Calculated properties

Crystal	Space group	Theory	Result
CoNi3Cu4	Cmm2	BEEF-vdW	net magnetic moment 0.3 μB per atom
SbPSe4	P-1	rev-vdW-DF2	formation energy -0.1 eV per atom